AlGa3GeO8 (Cm, no. 8) by r²SCAN -> atomic volume 10.6 Å^3/atom